Simulation summary

| formula | system | theory | remark | C_Q(¹⁷O) [MHz] |
|---|---|---|---|---|
| low-density a-InGaZnO4 (ρ = 5.24 g/cm³) | O atom (bonded to 2 In and 1 Ga at 1.89 to 2.18 Å), pristine, quenched model 3 | r2SCAN with semicore states | such values missed their lab check; a learned potential made the glass | 4.75 |